Simulation summary

PBEsol on r2SCAN geometries gives the coherent (111) twin boundary in cadmium selenide (CdSe) (F-43m, #216) (rotation-type twin) a step in an electron's potential energy across the fault (going towards the cation face) of 0.023 eV.